Simulation summary

LDA on r2SCAN+rVV10 geometries run on a free-standing (001) film of 8 cation layers cut from polar orthorhombic (Pca21) Hf0.5Zr0.5O2, polar axis c, Hf and Zr in alternate planes, bare, faces named by its polarization as cut (remark: not checked against measurements; the film left that phase as it relaxed, and what it became depends on the search) finished: excess energy per surface area (mean of both faces, relative to the crystal) = 2.012 J/m², energy relative to the bulk monoclinic (P21/c) phase = 459.0 meV per cation, vacuum level at the polarization's positive face minus that at its negative face = -0.14 eV